Simulation summary

SrPd5 [P6/mmm] by r2SCAN+rVV10 → computed band gap 0.0 eV
monoclinic Nb3NaO8 [P21/m, No. 11] by DD-r2SCANH with spin-orbit coupling → computed band gap 6.5 eV
Mn2CrO5 [P-1] by HSE06 → computed band gap 2.0 eV
trigonal TlSbP2O8 [P-3, No. 147] by DD-r2SCANH with spin-orbit coupling → computed band gap 5.8 eV
cubic Hf3ScN [Pm-3m, No. 221] by r2SCAN → computed band gap 0.0 eV
zincblende GaN by HSE06 → computed band gap 3.0 eV [experiment: band gap = 3.3 eV (zincblende, 0 K)]
orthorhombic Ta2CaO6 by evGW0 → computed band gap 5.8 eV [experiment: Ta2CaO6 (phase not stated): band gap = 4.0 eV]
rhombohedral Al4Ga12P15N [R3m, No. 160], start: r²SCAN by GW (G0W0 from r2SCAN) → computed band gap 2.1 eV
Ba7HfTa8O16N8 [Pmm2] by HSE06 → computed band gap 0.0 eV
V7Al45 [C2/m] by r2SCAN → computed band gap 0.0 eV
tetragonal GaCd2AgO4 [I-42m, No. 121] by r2SCAN → computed band gap 0.0 eV
Sn3WO6 [C2/c] by r2SCAN+rVV10 → computed band gap 2.1 eV
CaHfN2 [R-3m] by r2SCANh → computed band gap 1.5 eV
tetragonal Ga3Ru4Ta [I4/mmm, No. 139] by r2SCAN → computed band gap 0.0 eV
orthorhombic CdCa3O4 [Cmmm, No. 65] by HSE06 → computed band gap 4.2 eV
SnNb2O6 [C2/c] by an optimally tuned hybrid with spin-orbit coupling → computed band gap 3.0 eV [experiment: optical gap = 2.3 eV (powder, diffuse reflectance)]
tetragonal CuCaF4 [I4/mcm, No. 140] by r2SCAN+U → computed band gap 3.8 eV
tetragonal AuPd2Mg [I4/mmm, No. 139] by r2SCAN → computed band gap 0.0 eV
monoclinic NbAg3La2Ca3F18 [Pm, No. 6] by r2SCAN → computed band gap 1.2 eV
ScB3O6 [C2] by r2SCAN → computed band gap 4.8 eV
triclinic Ga8Zn12Cd3Ag8SrS32 [P1, No. 1] by r2SCANh → computed band gap 2.7 eV
orthorhombic SrGeSe2 [Pmc21, No. 26] by HSE06 → computed band gap 1.2 eV
orthorhombic TiGd2O5 by HSE06 → computed band gap 5.2 eV
InGa2N3 [Cmc21] by HSE06 → computed band gap 2.2 eV
NaPaO3 [Pnma] by HSE06 → computed band gap 5.1 eV
orthorhombic Cu2SrGeSe4 [Ama2, No. 40] by an optimally tuned hybrid with spin-orbit coupling → computed band gap 2.1 eV
1T-PtSe2 [P-3m1] by HSE06 → computed band gap 0.0 eV [experiment: PtSe2 (1T, P-3m1): band gap = 0.62 eV (film, bilayer, scanning tunneling spectroscopy)]
TiNF [Pmmn] by optB86b-vdW → computed band gap 0.7 eV
tetragonal ordered CdTe0.25S0.75 [I-42m, No. 121] by DD-r2SCANH with spin-orbit coupling → computed band gap 2.1 eV
hexagonal Ta2SrBa3O9 [P63/mmc, No. 194] by HSE06 → computed band gap 5.5 eV
tetragonal ordered Hg0.4Cd0.4Zn0.2Te [I-4m2, No. 119], start: HSE06 by G0W0 from HSE06 with spin-orbit coupling → computed band gap 0.9 eV
orthorhombic TaZr2C2 [Fddd, No. 70] by r2SCAN → computed band gap 0.0 eV